First-principles data

Pd3FeAg2 [P4/mmm]
functional: PBEsol+SOC
near-Fermi-level density of states (DOS, window half-width ≈ 0.4 eV): 0.679 states/eV per atom
maximum atom-resolved spin moment: 3.141 μB
largest absolute orbital contribution to an atom's magnetic moment: 0.062 μB

Mo6AlGe [Pm-3]
functional: LDA
remark: doubtful
ΔE_mix vs. Pm-3n Mo3Ge and Pm-3n Mo3Al: -10.53 meV per atom